We ran r2SCAN+rVV10 on the etch step (*Si)2(*SiH)Si(NH2) + HF(g) → (*Si)2(*SiH)SiF + NH3(g) (HF replacing NH2) on Si(100)-(2×1), with one NH2 and one H on each dimer, and every NH2 on the same side of the row (1.18 nm² cell) (remark: not checked against measurements) and found that its adsorption energy E_ads before reaction (negative = exothermic) is -0.80 eV, its net energy change from isolated reactants to isolated products is -0.84 eV, its reaction energy from separated reactants to adsorbed products is -1.19 eV and its desorption energy E_des of the volatile product is 0.35 eV.
When the reaction O-WF5* + AlHMe2 → O-WHF4* + AlMe2F (ligand swap with a co-reactant; following O-H* + WF6 → O-WF5* + HF; the grafted W is bonded to one O of the surface) on α-cristobalite SiO2(101) with 4.9 single silanols per nm² (1.63 nm² cell) is calculated with r2SCAN+rVV10 (remark: not checked against measurements), the E_ads before reaction (negative = bound) is -1.39 eV, the E(separated products) − E(separated reactants) is -0.28 eV, the overall reaction energy at the best site found, separated reactants to separated products is -0.42 eV, the reaction energy from separated reactants to adsorbed products, before desorption is -1.93 eV and the desorption energy E_des (gaseous product) is 1.65 eV.